Simulation summary

PBE+D3(BJ) gives AgPTe$_{3}$ (#12) an electronic DOS in a window of about ±0.4 eV centered on the Fermi energy of 0.246 states/eV per atom.
PBEsol predicts that AgLiCs$_{2}$Cl$_{4}$ (#99) has a volumetric mass density of 3.755 g/cm3, a mean nearest-neighbour distance of 2.696 Å, a length of lattice vector a of 4.910 Å, a c lattice constant of 9.585 Å, an average bond length from Ag to its 5 closest atoms of 2.626 Å and an average bond length from Li to its 5 closest atoms of 2.518 Å.
WC gives rock salt titanium(IV) carbide (#225) an electronic DOS in a window of about ±0.2 eV centered on the Fermi energy of 0.152 states/eV per atom and a mean Fermi speed of 5.612 10⁵ m/s.
HSE06@PBE predicts that neutral Se on the S site (site 1 of 5) in Cd$_{7}$S$_{5}$Se$_{2}$ (#160) (42-atom host supercell) has a calculated largest gap near E$_{F}$ of 1.370 eV and a calculated HOMO-LUMO gap of 1.370 eV.
LDA gives a (11-20) slab of GeC (germanium carbide) (#166) (13.0-Å-thick slab) (remark: doubtful: it includes the strain energy of another functional's geometry) a surface formation energy of 1.9 J/m^2.
PBE+D3(BJ) gives MoZrSe$_{2}$Te$_{2}$ (#8) a length of lattice vector a of 14.40 Å, a cell parameter along the b axis of 3.213 Å, a c lattice constant of 6.337 Å, a volumetric mass density of 6.965 g/cm3, a mean nearest-neighbour distance of 2.653 Å and a conventional unit cell angle β of 102.5 degrees.
GFN1-xTB (tight binding) predicts that PbGe$_{2}$Si$_{9}$C$_{12}$ (#156) has a m$_{e}$* of 0.48 m_e.
r²SCAN gives Sn replacing Al (next to 12 Al) in Al$_{3}$Cu (#123) (site fraction 1/24) a substitution energy of 0.9 eV.